Simulation summary

1. indium monoselenide [Pnnm]: r²SCAN volume 27.7 Å³/atom
2. MgNbRuNi [F-43m]: LDA volume 14.1 Å³/atom